Calculated properties

Within r2SCAN+SOC, a neutral palladium antisite on the zinc site (PdZn) (site 3 of 3) in La-Pd-Zn-Ga compound La$_2$PdZn$_4$Ga$_3$ [P$\bar{4}$m2] (relative to the pure elements, supercell of 30 atoms) is found to have a formation energy E$_f$ of -0.34 eV.
Within r2SCAN, a neutral Rh vacancy (site 4 of 4) in Ru2Rh9Pt [P4/mmm] (48-atom cell, from the pure elements) is found to have a formation energy E$_f$ of 1.84 eV.
Within PBEsol, a neutral Ba vacancy (site 1 of 2) in 4H-BaCrO3 [P63/mmc] (40-atom cell, from the pure elements) (remark: not the ground state) is found to have a formation energy E$_f$ of 6.28 eV.
A neutral niobium antisite on the molybdenum site (NbMo) (site 1 of 3) in Nb-Mo compound NbMo$_7$ [R$\bar{3}$m] (supercell of 32 atoms, under niobium-rich conditions) was studied in r2SCAN, where its formation energy E$_f$ equals -0.38 eV.
A neutral germanium-site vacancy (VGe) (5-fold site) in lanthanum zinc tin germanide (La$_2$Zn$_4$SnGe$_3$) [P$\bar{4}$m2] (relative to the pure elements, supercell of 30 atoms) was studied in PET-MAD-S 1.6 (machine-learned potential), where its formation energy E$_f$ equals 0.36 eV.
Within PBEsol, a neutral O vacancy (site 6 of 12) in PbBi3Fe3TiO12 [P1] (40-atom cell, from the pure elements) (remark: not the ground state) is found to have a formation energy E$_f$ of 2.89 eV.
A neutral antimony antisite on the arsenic site (SbAs) (site 5 of 6) in Ga$_7$As$_6$Sb [Cm] (relative to the pure elements, supercell of 42 atoms) was studied in r2SCAN-L (remark: doubtful: it includes the strain energy of another functional's geometry), where its formation energy E$_f$ equals 0.58 eV.
Within HSE06, a neutral Al vacancy (site 3 of 3) in Ga3Al3P4As2 [Pm] (24-atom cell, from the pure elements) (remark: doubtful: it includes the strain energy of another functional's geometry) is found to have a formation energy E$_f$ of 5.25 eV.
Neutral hydrogen at an interstitial site (H$_{i}$) in Ir-Zn-Ga compound IrZnGa$_4$ [I4/mcm] (relative to the pure elements, supercell of 24 atoms) was studied in r2SCAN+SOC, where its formation energy E$_f$ equals 0.25 eV.
A neutral zirconium antisite on the tin site (ZrSn) (6-fold site) in Zr-Cu-Sn compound ZrCuSn [P31m] (relative to the pure elements, supercell of 27 atoms) was studied in MACE-MPA-0 (machine-learned potential), where its formation energy E$_f$ equals 1.73 eV.
A neutral selenium-site vacancy (VSe) (3-fold site) in tin selenide (Sn$_2$Se$_3$) [R$\bar{3}$m] (supercell of 35 atoms, under tin-rich conditions) was studied in HSE06+D3(BJ) (remark: doubtful: it includes the strain energy of another functional's geometry), where its formation energy E$_f$ equals 0.54 eV.
Within PBEsol, a neutral copper antisite on the palladium site (CuPd) (8-fold site) in Pd-Ag-Cu compound Pd$_3$AgCu$_2$ [P4/mmm] (relative to the pure elements, supercell of 24 atoms) is found to have a formation energy E$_f$ of -0.02 eV.
Within r2SCAN+SOC, a neutral copper antisite on the platinum site (CuPt) (11-fold site) in platinum copper phosphide (Pt$_5$CuP) [P4/mmm] (relative to the pure elements, supercell of 28 atoms) (remark: doubtful: it includes the strain energy of another functional's geometry) is found to have a formation energy E$_f$ of -0.02 eV.
Neutral interstitial gold (Au$_{i}$) in RbAuS$_2$O$_8$ [P$\bar{1}$] (relative to the pure elements, supercell of 36 atoms) was studied in r2SCAN+D4, where its formation energy E$_f$ equals 2.13 eV.
Within r2SCAN, a neutral yttrium-site vacancy (VY) in yttrium nickel copper phosphide (Y$_2$Ni$_4$CuP$_3$) [P$\bar{4}$m2] (relative to the pure elements, supercell of 40 atoms) is found to have a formation energy E$_f$ of 4.49 eV.
A neutral oxygen-site vacancy (VO) (next to 5 Mg and 1 Zn) in magnesium cadmium zinc oxide (Mg$_6$CdZnO$_8$) [Cmmm] (relative to the pure elements, supercell of 32 atoms) was studied in r2SCAN+rVV10, where its formation energy E$_f$ equals 6.70 eV.
Neutral interstitial silicon (Si$_{i}$) in SnSi$_5$Ge$_6$ [P2] (relative to the pure elements, supercell of 24 atoms) was studied in SOGGA11, where its formation energy E$_f$ equals 2.90 eV.
A neutral In vacancy (site 1 of 5) in In5Al3As4Sb4 [R3m] (64-atom cell, from the pure elements) was studied in HSE06 (remark: doubtful: it includes the strain energy of another functional's geometry), where its formation energy E$_f$ equals 4.14 eV.
A neutral Pb-on-Br antisite (site 2 of 3) in Pb2SnBr6 [R-3m] (36-atom cell, from the pure elements) was studied in rVV10, where its formation energy E$_f$ equals 3.92 eV.
Within PET-OMat-S (machine-learned potential), a neutral iridium-site vacancy (VIr) in Mo-Ir-Cu compound Mo$_6$IrCu [Pm$\bar{3}$] (relative to the pure elements, supercell of 32 atoms) is found to have a formation energy E$_f$ of 4.13 eV.
Within HSE06, a neutral Se-on-Te antisite in Al2TeSe4 [I4/m] (28-atom cell, from the pure elements) is found to have a formation energy E$_f$ of 0.52 eV.
Within PBEsol, a neutral gold-site vacancy (VAu) in Pd-Au-Zn compound PdAu$_2$Zn$_2$ [R$\bar{3}$m] (relative to the pure elements, supercell of 35 atoms) is found to have a formation energy E$_f$ of 0.68 eV.
Within LDA, neutral interstitial lead (Pb$_{i}$) in Pb$_6$SSe$_4$Te [P1] (relative to the pure elements, supercell of 36 atoms) (remark: doubtful: it includes the strain energy of another functional's geometry) is found to have a formation energy E$_f$ of 1.31 eV.
Within BEEF-vdW, a neutral chlorine-site vacancy (VCl) (site 1 of 3) in Ru$_2$Cl$_5$I [Amm2] (relative to the pure elements, supercell of 32 atoms) (remark: doubtful: it includes the strain energy of another functional's geometry) is found to have a formation energy E$_f$ of 2.10 eV.
A neutral sulfur-site vacancy (VS) (next to 1 Hg and 5 Mg) in magnesium mercury sulfide (Mg$_3$HgS$_4$) [Cmmm] (relative to the pure elements, supercell of 32 atoms) was studied in MS0 (remark: doubtful: it includes the strain energy of another functional's geometry), where its formation energy E$_f$ equals 1.31 eV.
A neutral Si-on-Ni antisite in CoNiCuSi [F-43m] (32-atom cell, from the pure elements) was studied in r2SCAN+rVV10, where its formation energy E$_f$ equals 1.57 eV.
A neutral antimony-site vacancy (VSb) in yttrium gallium antimonide (Y$_6$GaSb$_2$) [P31m] (relative to the pure elements, supercell of 27 atoms) was studied in r2SCAN, where its formation energy E$_f$ equals 4.09 eV.
Within HSE06, a neutral silver-site vacancy (VAg) (site 6 of 8) in Ag-Cu-In compound Ag$_8$CuIn$_3$ [P3m1] (relative to the pure elements, supercell of 48 atoms) (remark: doubtful: it includes the strain energy of another functional's geometry) is found to have a formation energy E$_f$ of 0.73 eV.
A neutral germanium-site vacancy (VGe) in strontium zinc germanide (Sr$_4$Zn$_3$Ge) [Pmm2] (relative to the pure elements, supercell of 32 atoms) was studied in PBEsol, where its formation energy E$_f$ equals 1.64 eV.
Within r2SCAN, a neutral Ba interstitial in Cs2BaSn2Te4 [C2/m] (27-atom cell, from the pure elements) is found to have a formation energy E$_f$ of -0.60 eV.
Within PET-OMAD-S (machine-learned potential), a neutral In vacancy in Ca3Mg3In2 [P-62m] (24-atom cell, from the pure elements) is found to have a formation energy E$_f$ of 1.13 eV.
A neutral tellurium-site vacancy (VTe) in Cs$_2$TeCl$_4$I$_2$ [I4/mmm] (relative to the pure elements, supercell of 36 atoms) was studied in PET-OMat-S+D3(BJ) (machine-learned potential), where its formation energy E$_f$ equals 4.72 eV.